DFT results

We ran WC on KNaHI (P4mm) and found that its formation energy is -0.9 eV per atom. We ran optB86b-vdW on Ti4CoNi3Si4 (Pm) (remark: doubtful: it includes the strain energy of another functional's geometry) and found that its formation energy is -0.8 eV per atom. When Sr2SnTiO6 (P4/mmm) (initial space group P4mm) is calculated with r²SCAN, the computed band gap is 2.3 eV. We ran HSEsol on Ge2Sc2Te5 (P-3m1) (+1.2% biaxial strain in the (0001) plane) and found that its computed band gap is 1.1 eV. When MgCrO4 (magnesium chromate(VI)) (I41/amd) is calculated with TPSS, the computed band gap is 2.0 eV. We ran GGA-PBEsol on Hf2TiN3 (P-3m1) (biaxially strained by -4.5% in the (0001) plane, cell otherwise fixed) and found that its mean distance to the nearest neighbour is 2.124 Å, its shortest distance from Hf to its first shell of neighbours is 2.163 Å and its longest distance from Hf to its first shell of neighbours is 2.175 Å. We ran SevenNet-l3i5 (machine-learned potential) on PbCaSn2O6 (P4/mmm) and found that its lowest optical phonon at the zone centre (negative if imaginary) is -200.8 cm⁻¹. When Ni3CuAl4 (R-3m) ((0001) plane strained biaxially by -1%) is calculated with SevenNet-l3i5 (machine-learned potential), the energy relative to the unstrained cell is 2.218 meV/atom and the mean in-plane stress, positive in tension is -2.951 GPa.